Crystal & Space group & Theory & Remark & ΔE$_{f}$ [eV atom⁻¹] \\
\hline
InCuAgPd$_{3}$ & P3m1 & DFT (PBE) & doubtful: it includes the strain energy of another functional's geometry & -0.24 \\
ErFe4Sb12 & Im-3 & DFT (PBE) & - & -0.15 \\
NbHfNO$_{3}$ & P2$_{1}$ & DFT (PBEsol) & doubtful & -2.75 \\
W$_{2}$CdMgO$_{8}$ & P2 & RPBE & doubtful: it includes the strain energy of another functional's geometry & -1.99 \\
Al$_{2}$In$_{2}$Ca & Imm2 & PET-OMat-S (machine-learned potential) & doubtful: it relaxed to a cell whose proportions differ from the given one's by over 8% & -0.16 \\
AuAg9InGe & Pm & DFT (PBEsol) & - & -0.01 \\
PtGe$_{2}$Se$_{3}$ & Immm & DFT (LDA) & doubtful: it includes the strain energy of another functional's geometry & -0.15 \\
AgCo$_{2}$Ru & P3m1 & DFT (LDA) & doubtful: it includes the strain energy of another functional's geometry & 0.36 \\